At the rVV10 level, CdPb2I6 (space group C2/m) shows a bulk modulus B0 of 17 GPa.

According to DFT (PBEsol), CoNi2Ga (space group P4/mmm) has a bulk modulus B0 of 207 GPa.

According to SevenNet-0 (machine-learned potential), NaBaAgPbSe4 (space group I-4) has a bulk modulus B0 of 29 GPa.

According to DFT (r2SCAN), Ba2Cu3S5 (space group Cmmm) has a bulk modulus B0 of 48 GPa.

At the DFT (PBEsol) level, BaCaNb2B8 (space group Immm) shows a bulk modulus B0 of 175 GPa.

According to DFT (PBEsol), ScPt2Al3 (space group P6/mmm) has a bulk modulus B0 of 145 GPa.

According to AM05, SrCa2P2 (space group P-3m1) has a bulk modulus B0 of 42 GPa.

According to HSE12s, Hf2MnAu (space group P4/mmm) has a bulk modulus B0 of 158 GPa.

According to DFT (PBEsol), Ta3In (space group P4/mmm) has a bulk modulus B0 of 169 GPa.

According to SevenNet-0 (machine-learned potential), Ba3SrCd2Sb4 (space group Cm) has a bulk modulus B0 of 31 GPa.

According to DFT (r2SCAN), Mg2SSe (space group R-3m) has a bulk modulus B0 of 73 GPa.

According to DFT (PBEsol), Cd6Te5Se (space group Cm) has a bulk modulus B0 of 42 GPa.

According to DFT (PBEsol), ZrAg2In4 (space group P4/mmm) has a bulk modulus B0 of 84 GPa.

At the DFT (PBEsol) level, Rb2Cu2TeSe (space group Amm2) shows a bulk modulus B0 of 15 GPa.

According to DFT (PBEsol), HfTaNbSi6 (space group P2) has a bulk modulus B0 of 177 GPa.

At the DFT (PBEsol) level, Li2BaO2 (space group P-3m1) shows a bulk modulus B0 of 69 GPa.

According to PET-MAD-S 1.6 (machine-learned potential), Y4AsSbBi2 (space group P2/m) has a bulk modulus B0 of 56 GPa.

At the DFT (PBEsol) level, NaSrAs (space group F-43m) shows a bulk modulus B0 of 32 GPa.

At the DFT (PBEsol) level, Ga3Al3P4As2 (space group Pmm2) shows a bulk modulus B0 of 81 GPa.

According to PET-MAD-S 1.6 (machine-learned potential), Zn2ZrO4 (space group Fd-3m) has a bulk modulus B0 of 167 GPa.

At the MACE-MPA-0 (machine-learned potential) level, Ca2HfVSb4 (space group P2/m) shows a bulk modulus B0 of 48 GPa.

According to PET-OMat-S (machine-learned potential), NbW2VC4 (space group Cmm2) has a bulk modulus B0 of 321 GPa.

According to PET-OMat-S (machine-learned potential), LaCd2SnGe (space group I4mm) has a bulk modulus B0 of 57 GPa.

At the DFT (PBEsol) level, RbInO2 (space group R-3m) shows a bulk modulus B0 of 95 GPa.

According to DFT (PBEsol), Zr4TiCu (space group P4/mmm) has a bulk modulus B0 of 107 GPa.

According to DFT (PBEsol), MgHfIrGa (space group F-43m) has a bulk modulus B0 of 158 GPa.

At the PET-OMat-S (machine-learned potential) level, Mg3TaPd4 (space group P4/mmm) shows a bulk modulus B0 of 107 GPa.

According to Stillinger-Weber (force field), Hg8SSe7 (space group P3m1) has a bulk modulus B0 of 54 GPa.

At the DFT (PBEsol) level, CuZr3N4 (space group I4/mmm) shows a bulk modulus B0 of 241 GPa.

According to GFN1-xTB (tight binding), Ga3AlNP3 (space group Pmm2) has a bulk modulus B0 of 73 GPa.

According to PET-OMat-S (machine-learned potential), CuHg2AlSe4 (space group I-42m) has a bulk modulus B0 of 51 GPa.

At the DFT (PBEsol) level, Ti3MoSi2 (space group P-3m1) shows a bulk modulus B0 of 174 GPa.